A surface Mo atom (bonded to 10 Mo, and to Cl and Ti of the adsorbate; 0.1 Å above the adsorbate-free surface's top heavy atom; one of 2 alike) beside the adsorbed product of the step TiCl2* → TiCl* + Cl* (earlier: TiCl4 dissociates at its bond to Cl, then the fragment gives Cl to the face) on pristine molybdenum (110) substrate (coverage 0.89 per nm²) was studied in PBEsol ΔSCF on r2SCAN+rVV10 geometries (remark: its lab check passed, but had no case like this; the product may have lower forms), where its Mo 3d5/2 core-level binding energy relative to EF (calibrated against one experimental peak) equals 227.77 eV and its XPS chemical shift of Mo 3d5/2 from the substrate component equals -0.13 eV.